Simulation summary

formula & system & theory & remark & final-state relaxation term in BE(Al 2p3/2) − BE(substrate Al 2p3/2) [eV] \\
\hline
AlN(0001) with 75% F coverage relative to the top-layer Al sites & surface Al atom (bonded to 3 N, and to C of the adsorbate; 1.6 Å below the adsorbate-free surface's top heavy atom) beside reacted ZnEt2 (split into C2H5Zn (on F) and C2H5 (on Al)), at a coverage of 1.00/nm² & r2SCAN ΔSCF on r2SCAN+rVV10 geometries & its lab check passed, but had no case like this; the slab has an unscreened polarization field; other products may be lower & 0.10 \\